Formula; Space group; Case; Theory; Remark; Result
amorphous phase of Ti36Si54N10; -; from a melt-quench simulation; PBEsol; a learned potential made the glass; "shortest N–N nearest-neighbor distance 2.53 Å; shortest N–Ti distance 1.86 Å; shortest N–Si distance 1.78 Å; shortest Ti–Ti nearest-neighbor distance 2.64 Å; shortest Ti–Si distance 2.42 Å; shortest Si–Si nearest-neighbor distance 2.26 Å"
tetragonal Ta4N5; I4/m; dissolved Mn, element-rich limits at μi = μi(pure element) or where a vacancy formation energy reaches zero, other compounds neglected; RPBE on r²SCAN geometries; not checked against measurements; "activation energy for interstitial diffusion at equilibrium under Ta-rich conditions, referenced to the most stable site 5.08 eV; activation energy for interstitial diffusion at equilibrium under N-rich conditions, referenced to the most stable site 5.99 eV"
O vacancy with added S near the amorphous HfO2/amorphous InGaZnO4 interface; -; a-HfO2 side of interface 1, d = 0.0 Å; HISS; "one site in one model; includes a wider rearrangement of the stack; a lower structure may be missing; the defect moves or rebonds away from this site; not checked against measurements"; "energy released on binding a free S atom, with the Fermi level at the valence-band maximum of amorphous InGaZnO4 13.69 eV; E_bind of S (isolated-atom reference, positive = stable against loss of the atom), EF at mid-gap of amorphous InGaZnO4 6.59 eV"
bare β-Ga2O3 (010) surface; -; "C atom (in C2H5; bonded to 3 H and C) of reacted ZnEt2 (split into C2H5Zn (on Ga and O) and C2H5 (on Ga)), 0.73 nm⁻² coverage"; r²SCAN ΔSCF on r²SCAN+rVV10 geometries; "not checked against measurements; the surface is metastable, as it has a lower form; other products may be lower"; "C 1s BE shift relative to C bonded to 3 H and C in isolated gas-phase DEZ 0.22 eV; initial-state part of the C 1s shift (relative to C bonded to 3 H and C in gaseous ZnEt2) 1.64 eV; C 1s CLS, final-state part, vs. C bonded to 3 H and C in ZnEt2(g) -1.42 eV"
hydroxylated anatase TiO2(001) slab with 4.7 terminally bound OH per nm² of surface; -; O atom (bonded to C and Hf) of intact adsorbed Hf(OMe)4, 0.78 nm⁻² coverage; r²SCAN+rVV10; the real surface's full reconstruction is left out; "bond length d(O-C) 1.40 Å; bond length d(O-Hf) 1.92 Å; vertical distance above the highest heavy atom of the adsorbate-free surface 2.1 Å"
the reaction Ru(CH2CHCHCH2)(PhEt)* + O* → Ru(CH2CHCHCH)(PhEt)* + OH* on Ru(10-15) precovered with 5.9 O per nm²; -; 1.69 nm² cell, PhEt: ethylbenzene; optB88-vdW//rev-vdW-DF2; "the same calculation in rev-vdW-DF2 missed its lab check on clean surfaces' barriers; the layer rearranges into a higher form than its reference, and a lower one may exist; the search may have missed a lower arrangement of the layer; the clean surface's cell may differ in width"; ΔETS relative to the clean surface (gas-phase reference for both) 1.25 eV
Y atom dissolved interstitially in amorphous Ru37Ta37N26; -; relaxed from the largest voids, site-averaged; r²SCAN; a learned potential made the glass; "Bader effective charge of Y at its stable site, positive for electron loss 1.81 e; Y Bader volume at the local minimum 12.9 Å3; local moment on the Y atom at its resting site 0 μ_B; relaxed NN distance around Y 2.26 Å"
the reactant complex of the gas-phase oxidative addition RhCl3 + Si2H6 → Rh(SiH3)2Cl3; -; singlet; ωB97X-D3(BJ); -; "length of the Si-Si bond cleaved in the reaction 2.33 Å; Mayer BO for the Si-Si bond that undergoes cleavage 0.93; Rh–Si bond length (shorter bond formed by the reaction) 2.33 Å; Mayer bond order of the shorter Rh-Si bond formed in the reaction 0.59; Rh–Si distance for the longer bond formed in the reaction 4.07 Å; Mayer bond order (MBO) of the longer Rh–Si bond made in the reaction 0.00"
baddeleyite (ZrO2); -; La incorporated on the Zr sublattice complexed with Ti incorporated on the Zr sublattice (LaZr–TiZr), charge 0, spin 1/2, about C1 symmetry, nucleus: Zr with 7 O at 2.01 to 2.35 Å, 2.16 Å from the atom with the most spin; DD-PBE0 on HSE06 geometries; a lower, rearranged state exists; "quadrupole interaction constant eQV_zz/h for zirconium-91 -24.7 MHz; Voronoi spin population of the atom -0.004 electrons"
H abstraction from adsorbed AlH2Cp, giving adsorbed AlHCp and adsorbed H, on Al/Ru-terminated RuAl(110); -; -; optB88-vdW//rev-vdW-DF2; "the same calculation in rev-vdW-DF2 missed its lab check; an adsorbate's ring lies on the surface, and has nearly left its metal; the top lies below the separated reactants or products"; energy barrier for the surface reaction from the adsorbed initial state 0.04 eV
zinc-blende InP; F-43m; N on P's site next to a vacancy of P, charge +3, atom: In with 1 N at 2.16 Å, 2 P at 2.53 Å and 1 In at 3.40 Å, 2.2 Å from the defect; HSE06 ΔSCF on r²SCAN geometries; "such values missed their lab check, which had only other elements; one k-point can split like atoms by about 0.3 eV"; In 3d core-level shift (CLS) referenced to the ideal bulk crystal 1.48 eV
amorphous oxide of In and Zn in the atomic ratio 1:1; -; "In atom (bonded to 6 O; 2.64 Å from the defect) at interstitial H (charge +1; as a hydroxyl; nearest metals Zn at 2.5 Å, Zn at 2.6 Å, Zn at 2.6 Å, In at 2.6 Å and In at 2.8 Å)"; r²SCAN; "such values missed their lab check, which had only other elements; a learned potential made the glass"; "¹¹⁵In NQCC (C_Q) -267 MHz; η (EFG) 0.83"
silicon cluster Si(SiH3)2F-H: Si-H cleavage by aqueous OH⁻ with N(CH3)4⁺; -; with 3 extra water molecules treated explicitly, 1 mol L⁻¹ preassembled etchant, via an associative pathway; ωB97M-V/SMD//B3LYP-D4; this method missed its lab check; "Gibbs free energy barrier at 25 °C (largest rise from the reactants or any preceding minimum) 53.1 kJ/mol; log₁₀(k_TST/s⁻¹) per bond (25 °C, [preassociated etchant] = 1 M) 3.5"
amorphous InGaZnO_x (In/Ga/Zn molar ratio 1/4/1); -; "12 non-hydroxyl O atoms (those within 4 Å of the defect) at interstitial H (charge -1; as a hydroxyl; nearest metals Ga at 2.4 Å, Zn at 2.5 Å, Ga at 2.8 Å, In at 2.8 Å and Zn at 3.0 Å)"; r²SCAN; "not checked against measurements; a learned potential made the glass; metals trap two of the electrons, and in HSE06 such forms are almost never as stable as charge +1; without the cell's charged background, about 0.2 eV higher per unit of positive charge"; mean initial-state O 1s core-level shift (CLS) in binding energy vs. the same atoms without the defect -0.01 eV
Si3N4 on the polar faces of GaN; -; "N atom (bonded to 2 H at 1.01 Å and 1 Si at 1.70 Å; bonded to the added H; 1.6 Å into the amorphous Si3N4 from the interface at the N face (000-1) of GaN) at interstitial H (charge +1; 1.9 Å into the amorphous Si3N4 from the interface at the N face (000-1) of GaN) in a stack"; r²SCAN ΔSCF on HSE06 geometries; "atoms' shifts narrowly missed their lab check; one small model of the interface"; XPS binding-energy shift of N 1s from the same atom's defect-free value 0.61 eV
W(100) without adsorbates; -; one impact of a neutral 25 eV He atom, incidence along the surface normal, lateral distance 1.16 Å to one W at the top and 1.63 Å to another W at the top, slab temperature 0 K, at peak projectile force; RPBE on r²SCAN geometries; "not checked against measurements; one trajectory, not a mean"; potential energy with respect to the substrate at rest and the projectile at infinite separation 22.56 eV
amorphous InGaZnO_x (In/Ga/Zn molar ratio 1/3/2); -; "O atom (bonded to 1 In, 2 Ga and 1 Zn; to 1 In, 1 Ga and 1 Zn without the defect; 3.64 Å from the defect) at an O vacancy (charge 0; the missing O was bonded to 2 Ga and 2 Zn; nearest metals Zn at 1.5 Å, Ga at 1.5 Å, Zn at 2.3 Å, Ga at 2.3 Å and Ga at 3.5 Å)"; r²SCAN; "such values missed their lab check; a learned potential made the glass; the sign means little, as η is near 1"; "C_Q (e²qQ/h) of ¹⁷O 3.14 MHz; η (EFG) 0.99"
bixbyite In2O3; Ia-3; Ti incorporated on the In sublattice complexed with Zn incorporated on the In sublattice (TiIn–ZnIn), charge +1, spin 1/2, on the In site with 6 O at a mean 2.19 Å and the In site with 6 O at a mean 2.19 Å, about C1 symmetry, nucleus: In with 6 O at 2.15 to 2.19 Å, 2.16 Å from the atom with the most spin; HSE06; a lower, rearranged state exists; "CQ(¹¹⁵In) -97.5 MHz; quadrupole asymmetry parameter 0.17; Voronoi spin population of the atom -0.009 electrons; Ns↑ − Ns↓ in the atom's PAW sphere -0.005 electrons; p contribution to the site's PAW-sphere spin magnetisation -0.007 electrons; d contribution to the site's PAW-sphere spin magnetisation -0.001 electrons"
clean (110) facet of In0.5Ga0.5As; -; "etch step *GaBr2 + HBr(g) → *GaBr2-Br + H (on 1 As), where Br is shared with In (HBr splitting its H-Br bond; once the site has reacted with 2 HBr), computational cell spanning 1.46 nm² in the surface plane"; r²SCAN+rVV10; "the alloy is an ordered stand-in; charges from the smooth valence density"; combined Bader charge of the atoms originally in the gas phase, with the products still adsorbed -0.72 e
amorphous InGaZnO_x (In/Ga/Zn molar ratio 2/1/3); -; "O atom (bonded to 1 In and 2 Ga; 3.00 Å from the defect) at an O vacancy holding one H (charge -1; as H on metal; the missing O was bonded to 2 In and 1 Ga; nearest metals Ga at 2.0 Å, In at 2.4 Å, In at 2.4 Å, Zn at 3.1 Å and Ga at 3.1 Å)"; LAK on r²SCAN geometries; "such values missed their lab check; a learned potential made the glass; it may ionize in a larger cell; metals trap two of the electrons, and in HSE06 such forms are almost never as stable as charge +1; includes a lasting rearrangement of the glass"; C_Q (e²qQ/h) of ¹⁷O 3.06 MHz
amorphous indium gallium magnesium oxide (In:Ga:Mg = 1:1:1 in atomic ratio) with interstitial hydrogen; -; mean over samples; HISS; "a learned potential made the glass; not checked against measurements"; "position of the (+1/-1) defect level below the bottom of the conduction band (energetically most favourable site for each charge, hydride centres only at -1) -0.27 eV; energy of the conduction band minimum relative to the (+1/-1) transition level, between each charge state's most favourable site 0.06 eV"
surface reaction AlHI2* → AlHI* + I* on aluminum-terminated D023-ZrAl3(110); -; -; r²SCAN+rVV10//rev-vdW-DF2; the same calculation in rev-vdW-DF2 missed its lab check; "energy barrier for the surface reaction from the adsorbed initial state 0.19 eV; TS energy vs. gas-phase reactant -2.57 eV"
Zn2SiO4 glass; -; reaction Si-O + NH3 → Si-NH2 + H-O of one molecule with one Si-O bond, one reaction site chosen for a low transition state: 1.63 Å bond, attacked Si 4-fold coordinated by O, leaving O linked to 1 Si and 2 Zn, making angles of 112° and 141° with the bond; r²SCAN+rVV10; "barely checked against measurements; a learned potential made the glass; other bonds change too; probably about 0.2 eV too low, to judge by coupled cluster on molecules; the search is unsure in glasses with a metal; includes the molecule's move from another atom, where it may react more easily; the attacked bond doesn't fully break"; Ea (from the molecule's lowest state next to the bond) 1.46 eV
H-covered NbN(100) at a coverage of 1.3 H atoms/nm², starting from the clean surface; -; simulation cell with a 0.78 nm² cross-section parallel to the surface; r²SCAN+rVV10; -; number of broken back bonds per cell 0
O-vacancy defect with NH added, near the a-HfO2/a-In2O3 heterointerface; -; a-In2O3 side of interface 1, d = 2.4 Å; HISS; "one site in one model; a lower structure may be missing; the passivant doesn't stay bonded at the defect; the defect moves or rebonds away from this site; includes a wider rearrangement of the stack; not checked against measurements"; NH binding energy Eb (free-radical reference, EF at the a-In2O3 VBM, positive = bound) 9.07 eV
a-InGaZnO4, initially bare, after adding HCl at 7.7 nm⁻²; -; recoil ejection of ZnCl from the surface, kick along the outward surface normal applied to ZnCl as a unit, bridging ligands included, 1 Zn-O, 2 Zn-Cl and 1 Cl-Zn surface bonds, Zn 0.91 Å beneath the topmost atom, 1.16 nm² supercell, T = 0 K; r²SCAN; a learned potential made the glass; "bond length d_Zn–O to the substrate before the impulse 1.92 Å; mean zinc-chlorine bond length to the surface before the kick 2.29 Å; bond length d_Cl–Zn to the substrate before the impulse 2.34 Å; Zn-Cl bond length within the group before the kick 2.28 Å; total Bader charge of the group before recoil 0.62 e; Bader partial charge on the recoil zinc atom before it is kicked 1.22 e"
HfZrO4; Pc; F incorporated on the O sublattice complexed with W incorporated on the Hf sublattice (FO–WHf), polar orthorhombic phase, Hf and Zr in alternate (001) planes, charge -1, spin 1, on the O site with 2 Hf and 1 Zr at a mean 2.11 Å, about C1 symmetry, nucleus: Zr with 7 O at 2.04 to 2.28 Å, 3.39 Å from the atom with the most spin; r²SCAN on HSE06 geometries; "hardly checked against measurements for such a metal; the isotropic part is numerically unsure by about 3 MHz; the isotropic part lacks core polarization; in a test radical the isotropic part was over 25% off the all-electron value"; a_iso(⁹¹Zr) -8.24 MHz
tetragonal Al2SbAs; P-4m2; B incorporated on the As sublattice (BAs), atomically ordered alloy; r²SCAN+rVV10; -; "Bader charge of the B atom in charge state 0 -2.83 e; Bader charge of the B atom in charge state -2 -2.95 e"
O_i point defect near the SiO2-on-Si3N4 interface; -; 3.0 Å into the amorphous SiO2 from interface 1, bonded to 2 Si at charge 0, bonded to 2 Si at charge -2, Fermi level at the VBM of amorphous Si3N4, against O2 molecules; HISS; "one site in one model; not converged with the cell's size; not checked against measurements"; formation energy, charge state -2 5.39 eV
amorphous InGaZnO_x (In/Ga/Zn molar ratio 1/3/6); -; "O atom (bonded to 4 Zn; 2.61 Å from the defect) at an O vacancy holding two H (charge 0; as two H on metals; the missing O was bonded to 4 Zn; nearest metals Zn at 1.8 Å, Zn at 2.1 Å, Zn at 2.4 Å, Zn at 2.8 Å and Ga at 3.4 Å)"; LAK on r²SCAN geometries; "such values missed their lab check; a learned potential made the glass"; C_Q (e²qQ/h) of ¹⁷O 1.74 MHz
c-BN; -; Mg incorporated on the B sublattice (MgB), charge +1, spin 1, about C3v symmetry, nucleus: Mg with 4 N at 1.82 to 1.85 Å, part of the defect, 1.85 Å from the atom with the most spin; r²SCAN on HSE06 geometries; probably depends on the cell's size; "CQ(²⁵Mg) -10.7 MHz; Voronoi spin population of the atom 0.035 electrons"
IrCl(CO)3* + Zn* → Ir(CO)3* + ZnCl* on Ir(111) predosed to 15.5 Zn per nm²; -; 1.03 nm² of surface per periodic cell; rev-vdW-DF2; "the barrier may be too low, as DFT didn't follow the whole path; DFT didn't follow the whole path"; "Ir–Cl distance in the transition state, breaking bond 2.39 Å; d(Cl–Zn) at the transition state for the incipient bond 2.87 Å; ν_imag of the transition state (magnitude, slab frozen) 22 cm-1; net charge on the adsorbate at the saddle point (Bader partitioning) -0.03 e; ZPE difference between transition state and initial state 0.02 eV"